* amorphous Ga2O3, Ga atom (neighbours O at 1.88, 1.89, 1.95, 1.98 and 2.04 Å; nearest metal Ga at 2.84 Å; 3.56 Å from the defect) at an O vacancy (charge +1; the missing O was bonded to 3 Ga; nearest metals Ga at 1.8 Å, Ga at 1.8 Å, Ga at 1.9 Å, Ga at 3.4 Å and Ga at 3.5 Å): DFT-r2SCAN (remark: not checked against measurements; a learned potential made the glass; this method's Ga and In couplings were 30 to 70% too small in two measured radicals; the isotropic part lacks core polarization; this form is never the stable one in HSE06) Ga-69 isotropic HFCC 35.2 MHz, smallest-magnitude principal component of the ⁶⁹Ga HFC tensor 33.0 MHz, ⁶⁹Ga hyperfine coupling Ayy (intermediate-magnitude principal value) 33.3 MHz, principal ⁶⁹Ga HFCC (largest in magnitude) 39.2 MHz
* a-Ga-Zn-O (cation ratio Ga:Zn = 5:1), Ga atom (neighbours O at 1.80, 1.84, 1.85 and 1.88 Å; nearest metal Ga at 3.09 Å; 4.49 Å from the defect) at an O vacancy holding one H (charge 0; as H on metal; the missing O was bonded to 3 Ga; nearest metals Ga at 1.7 Å, Ga at 1.9 Å, Ga at 2.1 Å, Ga at 3.4 Å and Ga at 3.5 Å): DFT-r2SCAN (remark: not checked against measurements; a learned potential made the glass; it may ionize in a larger cell; this method's Ga and In couplings were 30 to 70% too small in two measured radicals; the isotropic part lacks core polarization; this form is never the stable one in HSE06) Ga-69 isotropic HFCC 225 MHz, smallest-magnitude principal component of the ⁶⁹Ga HFC tensor 219 MHz, ⁶⁹Ga hyperfine coupling Ayy (intermediate-magnitude principal value) 220 MHz, principal ⁶⁹Ga HFCC (largest in magnitude) 235 MHz
* a-Ga-Zn-O (cation ratio Ga:Zn = 2:1), Ga atom (neighbours O at 1.82, 1.84 and 1.86 Å; nearest metal Ga at 2.91 Å; 1.68 Å from the defect) with the most spin in its sphere at an O vacancy (charge +1; the missing O was bonded to 2 Ga and 1 Zn; nearest metals Ga at 1.7 Å, Ga at 1.8 Å, Zn at 2.2 Å, Zn at 3.0 Å and Ga at 3.0 Å): DFT-r2SCAN (remark: not checked against measurements; a learned potential made the glass; this method's Ga and In couplings were 30 to 70% too small in two measured radicals; the isotropic part lacks core polarization; this form is never the stable one in HSE06) Ga-69 isotropic HFCC 1479 MHz, smallest-magnitude principal component of the ⁶⁹Ga HFC tensor 1415 MHz, ⁶⁹Ga hyperfine coupling Ayy (intermediate-magnitude principal value) 1417 MHz, principal ⁶⁹Ga HFCC (largest in magnitude) 1607 MHz
* amorphous InGaZnO4, Ga atom (neighbours O at 1.81, 1.81 and 1.84 Å; nearest metal Ga at 2.99 Å; 1.78 Å from the defect) at an O vacancy (charge +1; the missing O was bonded to 2 Ga and 1 Zn; nearest metals Ga at 1.7 Å, Ga at 1.8 Å, Zn at 2.0 Å, In at 3.7 Å and Zn at 3.8 Å): HSE06 on r2SCAN geometries (remark: not checked against measurements; a learned potential made the glass; this method's Ga and In couplings were 30 to 70% too small in two measured radicals; the isotropic part lacks core polarization; this form is never the stable one in HSE06) Ga-69 isotropic HFCC 743 MHz, smallest-magnitude principal component of the ⁶⁹Ga HFC tensor 703 MHz, ⁶⁹Ga hyperfine coupling Ayy (intermediate-magnitude principal value) 705 MHz, principal ⁶⁹Ga HFCC (largest in magnitude) 822 MHz